DFT results

ωB97M-V/SMD//B3LYP-D4 with 12 explicit outer waters predicts that [Hf(HO2)(OH)3(H2O)2](aq) + H2O2(aq) = [Hf(HO2)2(OH)2(H2O)2](aq) + H2O (ligand, in any protonation state: peroxide) (remark: not checked against measurements, and ωB97M-V/SMD's mean absolute error on binding constants is 1.8 log units) has a logarithmic equilibrium constant log K at 25 °C of -0.1 and a standard Gibbs energy of reaction (ΔrG°) at 25 °C of 0.6 kJ mol⁻¹.
ωB97M-V/SMD//B3LYP-D4 with 12 explicit outer waters gives the aqueous-phase addition reaction [TiOF4]²⁻ + HF → [TiF5(OH)]²⁻ (remark: not checked against measurements, and ωB97M-V/SMD's mean absolute error on binding constants is 1.8 log units) a logarithmic equilibrium constant log K at 25 °C of 6.9 and a standard Gibbs energy of reaction (ΔrG°) at 25 °C of -39.6 kJ mol⁻¹.
ωB97M-V/SMD//B3LYP-D4 with 12 explicit outer waters plus a DLPNO-CCSD(T) correction found without them predicts that the formation of [SiF6]²⁻ from [SiF5(OH)]²⁻ and HF in aqueous solution with release of H2O (remark: not checked against measurements, and ωB97M-V/SMD's mean absolute error on binding constants is 1.8 log units) has a logarithmic equilibrium constant log K at 25 °C of 4.9.
LC-ωPBE-D3(BJ)/SMD//B3LYP-D4 with no outer waters predicts that [Ge(H3SiO4)(OH)3](aq) + H4SiO4(aq) = [Ge(H3SiO4)2(OH)2](aq) + H2O (ligand, in any protonation state: silicate) (remark: not checked against measurements, and ωB97M-V/SMD's mean absolute error on binding constants is 8.1 log units) has a logarithmic equilibrium constant log K at 25 °C of 0.1.
r²SCAN-D4/SMD//B3LYP-D4 with 12 explicit outer waters gives the reaction of [TaO(OH)3(H2O)2] with NCS⁻ and H⁺ in water to give [Ta(NCS)(OH)4(H2O)] and H2O (ligand, in any protonation state: thiocyanate) (remark: not checked against measurements, and ωB97M-V/SMD's mean absolute error on binding constants is 1.8 log units) a logarithmic equilibrium constant log K at 25 °C of 6.1.
ωB97M-V/C-PCM//B3LYP-D4 with no outer waters predicts that [Zr(OH)4(H2O)2](aq) + C2H8O7P2(aq) = [Zr(C2H5O7P2)(OH)(H2O)4](aq) + H2O (ligand, in any protonation state: 1-hydroxyethane-1,1-diphosphonate) (remark: not checked against measurements, and ωB97M-V/SMD's mean absolute error on binding constants is 8.1 log units) has a logarithmic equilibrium constant log K at 25 °C of 17.4.
r²SCAN-D4/SMD//B3LYP-D4 with no outer waters predicts that the aqueous equilibrium [AsO2(OH)2]⁻ + C2H5NO2 + H2O ⇌ [As(C2H4NO2)(OH)5]⁻ (ligand, in any protonation state: glycinate) (remark: not checked against measurements, and ωB97M-V/SMD's mean absolute error on binding constants is 8.1 log units) has a logarithmic equilibrium constant log K at 25 °C of -7.1.
r²SCAN-D4/SMD//B3LYP-D4 with no outer waters gives [Si(C2H4NO2)(OH)3](aq) + C2H5NO2(aq) = [Si(C2H4NO2)2(OH)2](aq) + H2O (ligand, in any protonation state: glycinate) (remark: not checked against measurements, and ωB97M-V/SMD's mean absolute error on binding constants is 8.1 log units) a logarithmic equilibrium constant log K at 25 °C of 0.4.
PBE0-D3(BJ)/SMD//B3LYP-D4 with 12 explicit outer waters predicts that [WO2(OH)2(H2O)2](aq) + H2O2(aq) = [WO(O2)(OH)2(H2O)2](aq) + H2O (ligand, in any protonation state: peroxide) (remark: not checked against measurements, and ωB97M-V/SMD's mean absolute error on binding constants is 1.8 log units) has a logarithmic equilibrium constant log K at 25 °C of 2.8.
PBE0-D3(BJ)/SMD//B3LYP-D4 with no outer waters predicts that the aqueous equilibrium [NbF4(OH)(H2O)] + HF ⇌ [NbF5(H2O)2] (remark: not checked against measurements, and ωB97M-V/SMD's mean absolute error on binding constants is 8.1 log units) has a logarithmic equilibrium constant log K at 25 °C of 0.7.
PBE0-D3(BJ)/SMD//B3LYP-D4 with no outer waters and a literature proton hydration energy predicts that the reaction [VO2(OH)2]⁻ + Cl⁻ + H⁺ ⇌ [VO2Cl(OH)]⁻ + H2O in aqueous solution (remark: not checked against measurements, and ωB97M-V/SMD's mean absolute error on binding constants is 8.1 log units) has a logarithmic equilibrium constant log K at 25 °C of 10.1.
ωB97M-V/SMD//B3LYP-D4 with 12 explicit outer waters plus a DLPNO-CCSD(T) correction found without them gives [Hf(OH)4(H2O)2](aq) + H2O2(aq) = [Hf(HO2)(OH)3(H2O)2](aq) + H2O (ligand, in any protonation state: peroxide) (remark: not checked against measurements, and ωB97M-V/SMD's mean absolute error on binding constants is 1.8 log units) a logarithmic equilibrium constant log K at 25 °C of 5.1.
LC-ωPBE-D3(BJ)/SMD//B3LYP-D4 with no outer waters predicts that the aqueous equilibrium [AsO2(OH)2]⁻ + C2H2O4 ⇌ [As(C2O4)(OH)4]⁻ (ligand, in any protonation state: oxalate) (remark: not checked against measurements, and ωB97M-V/SMD's mean absolute error on binding constants is 8.1 log units) has a logarithmic equilibrium constant log K at 25 °C of 5.1.
ωB97M-V/SMD//B3LYP-D4 with 12 explicit outer waters plus a DLPNO-CCSD(T) correction found without them predicts that the aqueous equilibrium [Sn(OH)6]²⁻ + H2O2 ⇌ [Sn(HO2)(OH)5]²⁻ + H2O (ligand, in any protonation state: peroxide) (remark: not checked against measurements, and ωB97M-V/SMD's mean absolute error on binding constants is 1.8 log units) has a logarithmic equilibrium constant log K at 25 °C of 2.9.
r²SCAN-D4/SMD//B3LYP-D4 with 12 explicit outer waters predicts that the aqueous equilibrium [TaO(OH)4(H2O)]⁻ + C4H6O6 ⇌ [Ta(C4H3O6)(OH)3]⁻ + 3 H2O (ligand, in any protonation state: L-tartrate) (remark: not checked against measurements, and ωB97M-V/SMD's mean absolute error on binding constants is 1.8 log units) has a logarithmic equilibrium constant log K at 25 °C of 14.6.
r²SCAN-D4/SMD//B3LYP-D4 with no outer waters and a literature proton hydration energy gives the reaction of [Pt(OH)6]²⁻ with Cl⁻ and H⁺ in water to give [PtCl(OH)5]²⁻ and H2O (remark: not checked against measurements, and ωB97M-V/SMD's mean absolute error on binding constants is 8.1 log units) a logarithmic equilibrium constant log K at 25 °C of 16.5.
PBE0-D3(BJ)/SMD//B3LYP-D4 with no outer waters predicts that ligand exchange between [Ge(OH)5]⁻ and C3H4O4 yielding [Ge(C3H2O4)(OH)3(H2O)]⁻ and H2O in aqueous solution (ligand, in any protonation state: malonate) (remark: not checked against measurements, and ωB97M-V/SMD's mean absolute error on binding constants is 8.1 log units) has a logarithmic equilibrium constant log K at 25 °C of 5.5.
r²SCAN-D4/SMD//B3LYP-D4 with 12 explicit outer waters predicts that the reaction of [Sn(OH)6]²⁻ with Cl⁻ and H⁺ in water to give [SnCl(OH)5]²⁻ and H2O (remark: not checked against measurements, and ωB97M-V/SMD's mean absolute error on binding constants is 1.8 log units) has a logarithmic equilibrium constant log K at 25 °C of 4.6.
ωB97M-V/SMD//B3LYP-D4 with no outer waters gives [ZrF3(OH)(H2O)4](aq) + HF(aq) = [ZrF4(H2O)4](aq) + H2O (remark: not checked against measurements, and ωB97M-V/SMD's mean absolute error on binding constants is 8.1 log units) a logarithmic equilibrium constant log K at 25 °C of 10.4 and a standard Gibbs energy of reaction (ΔrG°) at 25 °C of -59.2 kJ mol⁻¹.
ωB97M-V/SMD//B3LYP-D4 with no outer waters gives the reaction of [Ti(OH)4(H2O)2] with C6H6O2 in water to give [Ti(C6H4O2)(OH)2(H2O)2] and 2 H2O (ligand, in any protonation state: catecholate) (remark: not checked against measurements, and ωB97M-V/SMD's mean absolute error on binding constants is 8.1 log units) a logarithmic equilibrium constant log K at 25 °C of 6.4 and a standard Gibbs energy of reaction (ΔrG°) at 25 °C of -36.4 kJ mol⁻¹.
LC-ωPBE-D3(BJ)/SMD//B3LYP-D4 with no outer waters predicts that the aqueous equilibrium [RuO2F2(H2O)] + HF ⇌ [RuOF3(OH)(H2O)] (remark: not checked against measurements, and ωB97M-V/SMD's mean absolute error on binding constants is 8.1 log units) has a logarithmic equilibrium constant log K at 25 °C of -8.5.
PBE0-D3(BJ)/SMD//B3LYP-D4 with no outer waters predicts that the aqueous equilibrium [MoO3(C2H3O2)]⁻ + C2H4O2 ⇌ [MoO3(C2H3O2)(C2H4O2)]⁻ (ligand, in any protonation state: acetate) (remark: not checked against measurements, and ωB97M-V/SMD's mean absolute error on binding constants is 8.1 log units) has a logarithmic equilibrium constant log K at 25 °C of -1.8.
ωB97M-V/SMD//B3LYP-D4 with no outer waters predicts that the formation of [SiO(H2SiO4)(OH)2]²⁻ from [SiO2(OH)2]²⁻ and H4SiO4 in aqueous solution with release of H2O (ligand, in any protonation state: silicate) (remark: not checked against measurements, and ωB97M-V/SMD's mean absolute error on binding constants is 8.1 log units) has a logarithmic equilibrium constant log K at 25 °C of 10.2 and a standard Gibbs energy of reaction (ΔrG°) at 25 °C of -58.1 kJ mol⁻¹.
PBE0-D3(BJ)/SMD//B3LYP-D4 with no outer waters gives ligand exchange between [AsO2(OH)2]⁻ and H2O2 yielding [AsO2(HO2)(OH)]⁻ and H2O in aqueous solution (ligand, in any protonation state: peroxide) (remark: not checked against measurements, and ωB97M-V/SMD's mean absolute error on binding constants is 8.1 log units) a logarithmic equilibrium constant log K at 25 °C of -2.0.
PBE0-D3(BJ)/SMD//B3LYP-D4 with no outer waters gives [Hf(OH)4(H2O)2](aq) + CH4N2O(aq) = [Hf(CH4N2O)(OH)4(H2O)](aq) + H2O (ligand, in any protonation state: urea) (remark: not checked against measurements, and ωB97M-V/SMD's mean absolute error on binding constants is 8.1 log units) a logarithmic equilibrium constant log K at 25 °C of 1.8.
ωB97M-V/SMD//B3LYP-D4 with 12 explicit outer waters gives ReO3(OH)(H2O) + H4SiO4 = ReO3(H3SiO4)(H2O)2 (aqueous) (ligand, in any protonation state: silicate) (remark: not checked against measurements, and ωB97M-V/SMD's mean absolute error on binding constants is 1.8 log units; a species may have a lower form) a logarithmic equilibrium constant log K at 25 °C of -0.8 and a standard Gibbs energy of reaction (ΔrG°) at 25 °C of 4.8 kJ mol⁻¹.
PBE0-D3(BJ)/SMD//B3LYP-D4 with no outer waters gives [Ge(HO2)(OH)3(H2O)](aq) + H2O2(aq) = [Ge(HO2)2(OH)2(H2O)](aq) + H2O (ligand, in any protonation state: peroxide) (remark: not checked against measurements, and ωB97M-V/SMD's mean absolute error on binding constants is 8.1 log units) a logarithmic equilibrium constant log K at 25 °C of -2.8.
r²SCAN-D4/SMD//B3LYP-D4 with 12 explicit outer waters gives [TaO(OH)3(H2O)2](aq) + HF(aq) = [TaF(OH)4(H2O)](aq) + H2O (remark: not checked against measurements, and ωB97M-V/SMD's mean absolute error on binding constants is 1.8 log units) a logarithmic equilibrium constant log K at 25 °C of 6.0.
ωB97M-V/SMD//B3LYP-D4 with 12 explicit outer waters gives the aqueous equilibrium [VO(OH)3] + Cl⁻ + H2O + H⁺ ⇌ [VO2Cl(H2O)3] (remark: not checked against measurements, and ωB97M-V/SMD's mean absolute error on binding constants is 1.8 log units) a logarithmic equilibrium constant log K at 25 °C of -2.6 and a standard Gibbs energy of reaction (ΔrG°) at 25 °C of 14.7 kJ mol⁻¹.
r²SCAN-D4/SMD//B3LYP-D4 with no outer waters and a literature proton hydration energy predicts that the aqueous equilibrium [TiO(H2O)5]²⁺ + HSO4⁻ + H⁺ ⇌ [Ti(SO4)(H2O)5]²⁺ + H2O (ligand, in any protonation state: sulfate) (remark: not checked against measurements, and ωB97M-V/SMD's mean absolute error on binding constants is 8.1 log units) has a logarithmic equilibrium constant log K at 25 °C of -9.7.
ωB97M-V/SMD//B3LYP-D4 with 12 explicit outer waters predicts that Sb(OH)3 + NH2OH = Sb(NH2OH)(OH)3 (aqueous) (ligand, in any protonation state: hydroxylamine) (remark: not checked against measurements, and ωB97M-V/SMD's mean absolute error on binding constants is 1.8 log units) has a logarithmic equilibrium constant log K at 25 °C of 1.7 and a standard Gibbs energy of reaction (ΔrG°) at 25 °C of -9.7 kJ mol⁻¹.
ωB97M-V/C-PCM//B3LYP-D4 with no outer waters and a literature proton hydration energy predicts that the aqueous equilibrium [PtCl4(OH)2]²⁻ + Cl⁻ + H⁺ ⇌ [PtCl5(OH)]²⁻ + H2O (remark: not checked against measurements, and ωB97M-V/SMD's mean absolute error on binding constants is 8.1 log units) has a logarithmic equilibrium constant log K at 25 °C of 8.9.